According to r²SCAN, a dilute Al solute in CoFe2Se4 in C2/m (remark: it replaces Fe) has a solution energy at the solubility limit of 0.47 eV and a solute-induced volume change of 6.0 Å³ per solute atom.
According to r2SCAN+rVV10 with HSE06 band edges, iron on the indium site (FeIn) in AgInTeSe in Cc, no. 9 has an acceptor level (-/0) above Ev of 0.77 eV and an acceptor level (-/0) below Ec of 0.15 eV.
According to r²SCAN, Snᵢ migration in hexagonal La₂O₃ in P-3m1, no. 164 (q = +4) has an energy barrier for migration within the (0 0 1) plane of 1.43 eV and a three-dimensional diffusion barrier (upper limit) of 2.84 eV.
According to r²SCAN, dilute-limit Ni incorporation in rock-salt TaN (remark: it replaces Ta; with a chemical potential of -0.6 eV for the replaced atom) has an E_sol relative to the pure solute element of 0.60 eV.
According to r2SCAN+U+rVV10, the RbVBr₃(10-10) surface in P6₃cm, no. 185 (top layer a half layer of Br, then RbVBr) has an outward relaxation of surface Br atoms relative to the slab center of -0.07 Å.
According to r2SCAN with HSE06 band edges, an oxygen-site vacancy (VO) in Hf₃ZrO₈ in I-42m, no. 121 (8i site at (0.25, 0.25, 0.35)) (remark: further charges may be stable) has a PL band width W(300 K) for hole capture by the 0 state of 0.66 eV.
According to r²SCAN, a pair of Cu_Ge and Ge_Cu antisite defects in orthorhombic Cu₂GeSe₃ (charge: 0) has an energy cost of swapping two nearby atoms of 1.17 eV.
At the r2SCAN+rVV10 with HSE06 band edges level, oxygen on the nitrogen site (ON) in C₁₁H₁₀Cu₂I₂N₂S in P-1, no. 2 (Wyckoff position 2i (0.13, 0.42, 0.38), chemical potentials set by the decomposition products) (remark: further charges may be stable) shows a defect formation energy with EF halfway between the VBM and CBM of 1.78 eV.
According to r2SCAN with HSE06 band edges, Si on Ga's site in GaAl3O6 in R-3 (in the growth that favours it most) has a defect formation energy with EF halfway between the VBM and CBM of 0.66 eV.
At the DD-RSH-CAM level, S vacancy in PtN2S2 in C2/m shows a double donor level (+/2+) above Ev of 0.19 eV, a double donor level (+/2+) below Ec of 2.90 eV, a donor level (0/+) above Ev of 1.01 eV, a donor level (0/+) below Ec of 2.08 eV, an acceptor level (-/0) above Ev of 1.88 eV and an acceptor level (-/0) below Ec of 1.21 eV.
At the HSE level, the calcium–niobium complex (CaZr–NbZr) in monoclinic ZrO₂ in P2₁/c, no. 14 (remark: shallow levels aren't counted) shows a most negative stable charge state of -3 e.
At the r2SCAN+U level, the (103) surface of Ruddlesden-Popper Sr3Fe2O6 in I4/mmm (ending in Sr over 2 O, from the bulk band edges) shows an ionization potential of 3.41 eV.
At the r²SCAN level, Zr migration by the vacancy mechanism in AlN in P63mc (wurtzite, on Al's site, paired with a vacancy of Al, charge -2) shows a 3D migration barrier of 3.00 eV and a max. ETS over solute jumps of 0.88 eV.
According to r2SCAN+U, a neutral oxygen-site vacancy (VO) in Ca₂Fe₃O₈ in P-1, no. 2 (under O-rich conditions, 2i site with fractional coordinates 0.39, 0.17, 0.22) has a ΔM_tot of 0.0 μ_B.
According to r²SCAN, the Heusler Ni₂ZrGa(100) surface in Fm-3m, no. 225 (top layer a half layer of Ni, then ZrGa) has a surface formation energy of 2.11 J/m^2.
At the r²SCAN level, the Ag₂ZnSiO₄(011) surface in Pc, no. 7 (top layer a half layer of Ag, then Ag and O and, on the other side, top layer a half layer of Ag, then ZnO) shows a surface energy averaged over both terminations of 0.68 J/m^2, a filled surface-state level above Ev of 0.19 eV and a directionally averaged mean tensile surface stress f of -0.5 N/m.